First-principles data

NbRhSn (F-43m)
functional: r2SCAN
F_vib(50 K): 32 meV atom⁻¹
F_vib(100 K): 29 meV atom⁻¹
F_vib(200 K): 12 meV atom⁻¹
F_vib(298 K): -16 meV atom⁻¹
F_vib(600 K): -144 meV atom⁻¹
F_vib(1000 K): -374 meV atom⁻¹

LiUN2 (I4_1/amd)
functional: r2SCAN
F_vib(50 K): 59 meV atom⁻¹
F_vib(100 K): 57 meV atom⁻¹
F_vib(200 K): 48 meV atom⁻¹
F_vib(298 K): 30 meV atom⁻¹
F_vib(600 K): -61 meV atom⁻¹
F_vib(1000 K): -239 meV atom⁻¹

HoCrO3 (Pnma)
functional: r2SCAN+U
F_vib(50 K): 68 meV atom⁻¹
F_vib(100 K): 67 meV atom⁻¹
F_vib(200 K): 59 meV atom⁻¹
F_vib(298 K): 43 meV atom⁻¹
F_vib(600 K): -39 meV atom⁻¹
F_vib(1000 K): -204 meV atom⁻¹

Re2O4Cl5 (P1)
functional: r2SCAN+rVV10
F_vib(50 K): 52 meV atom⁻¹
F_vib(100 K): 47 meV atom⁻¹
F_vib(200 K): 27 meV atom⁻¹
F_vib(298 K): -2 meV atom⁻¹
F_vib(600 K): -129 meV atom⁻¹
F_vib(1000 K): -354 meV atom⁻¹

BaPd2O3 (I4_1/amd)
functional: r2SCAN
F_vib(50 K): 55 meV atom⁻¹
F_vib(100 K): 51 meV atom⁻¹
F_vib(200 K): 37 meV atom⁻¹
F_vib(298 K): 14 meV atom⁻¹
F_vib(600 K): -94 meV atom⁻¹
F_vib(1000 K): -294 meV atom⁻¹

orthorhombic LaScO3 (Pnma)
functional: r2SCAN
F_vib(50 K): 58 meV atom⁻¹
F_vib(100 K): 56 meV atom⁻¹
F_vib(200 K): 46 meV atom⁻¹
F_vib(298 K): 28 meV atom⁻¹
F_vib(600 K): -66 meV atom⁻¹
F_vib(1000 K): -246 meV atom⁻¹

Ag2HgGeTe3S (Cm)
functional: r2SCAN+rVV10
F_vib(50 K): 20 meV atom⁻¹
F_vib(100 K): 11 meV atom⁻¹
F_vib(200 K): -21 meV atom⁻¹
F_vib(298 K): -64 meV atom⁻¹
F_vib(600 K): -240 meV atom⁻¹
F_vib(1000 K): -533 meV atom⁻¹

Ga2Te5 (Cmc2_1)
functional: r2SCAN+rVV10
F_vib(50 K): 20 meV atom⁻¹
F_vib(100 K): 12 meV atom⁻¹
F_vib(200 K): -16 meV atom⁻¹
F_vib(298 K): -57 meV atom⁻¹
F_vib(600 K): -224 meV atom⁻¹
F_vib(1000 K): -507 meV atom⁻¹

MgNiGeO4 (Imma)
functional: r2SCAN+U
F_vib(50 K): 75 meV atom⁻¹
F_vib(100 K): 75 meV atom⁻¹
F_vib(200 K): 69 meV atom⁻¹
F_vib(298 K): 57 meV atom⁻¹
F_vib(600 K): -15 meV atom⁻¹
F_vib(1000 K): -165 meV atom⁻¹

Cu2O (I41/amd)
functional: r2SCAN
F_vib(50 K): 44 meV atom⁻¹
F_vib(100 K): 40 meV atom⁻¹
F_vib(200 K): 20 meV atom⁻¹
F_vib(298 K): -8 meV atom⁻¹
F_vib(600 K): -136 meV atom⁻¹
F_vib(1000 K): -363 meV atom⁻¹

Gd2SiO5 (P2_1/c)
functional: r2SCAN
F_vib(50 K): 73 meV atom⁻¹
F_vib(100 K): 71 meV atom⁻¹
F_vib(200 K): 61 meV atom⁻¹
F_vib(298 K): 44 meV atom⁻¹
F_vib(600 K): -44 meV atom⁻¹
F_vib(1000 K): -213 meV atom⁻¹

Rb5TlCl6 (C2/m)
functional: r2SCAN+rVV10
F_vib(50 K): 16 meV atom⁻¹
F_vib(100 K): 7 meV atom⁻¹
F_vib(200 K): -25 meV atom⁻¹
F_vib(298 K): -69 meV atom⁻¹
F_vib(600 K): -249 meV atom⁻¹
F_vib(1000 K): -548 meV atom⁻¹